RPBE predicts that a Ga DB backed by three N atoms near the interface of SiO2 with the polar faces of GaN (0.7 Å into the GaN from interface 1, the Ga face, (0001), of GaN against SiO2, total charge 0, reaction: among the atoms of Ga-H + HF, a step that breaks Ga-O and F-H and forms Ga-F and H-H) (remark: one path at one site in one model; the H2 is bound to the site; an end point may not be fully relaxed; the path dips below its end; not checked against measurements) has an energy of the final state relative to the initial state of -0.50 eV.